Q: What does LDA give for a 2D sheet of Nb2Se3Te (remark: doubtful)?
A: The workfunction is 5.66 eV.

Q: What does HSE06 give for Hf3ZrS6Se2 in Pm (+1.5% biaxial strain in the (001) plane)?
A: The calculated band gap is 1.39 eV.

Q: What does PBEsol give for Ni3Cu3Sn2 in Pmm2 (-1% axial strain in the [001] direction)?
A: The maximum first-shell Ni–neighbour separation r_max is 2.743 Å and the avg. transverse strain ε_T is 0.379 %.

Task: estimate the PET-MAD-S 1.6 (machine-learned potential) result for a 2D sheet of tantalum(IV) selenide (uniaxial strain of -2% in the sheet plane, transverse to the shortest primitive vector) (remark: without LO-TO splitting).
Answer: maximum zone-center phonon frequency (no LO-TO splitting) 261 cm-1